Computed values

Crystal; Case; Theory; Remark; Result
a bilayer of α-In2Se3-type In2S3 (fourfold side down) on α-In2Se3-type In2S3 (fourfold side up) sliding from AcBbA BcCaB to AcBbA CaAbC stacking; at +4% biaxial strain, sites lettered from the bottom, anions in capitals; r2SCAN+rVV10; "not checked against measurements; a change to the β form may be easier than sliding"; "barrier to relative in-plane translation of the layers 28.97 meV per unit cell; area-normalized sliding barrier 2.068 meV/Å^2"
monolayer MgBr2 on monolayer SnSe2 (parallel, AbC AbC → AbC BcA sliding); sites labeled bottom to top, uppercase for anions and lowercase for cations, strained to the same lattice parameter; r2SCAN+rVV10; not checked against measurements; "barrier for layer sliding away from the AbC AbC registry 13.23 meV per unit cell; sliding barrier per area out of AbC AbC stacking 1.048 meV/Å^2; interlayer sliding barrier out of the AbC BcA stacking 10.60 meV per unit cell; maximum interlayer shear stress for sliding out of AbC AbC stacking 230 MPa"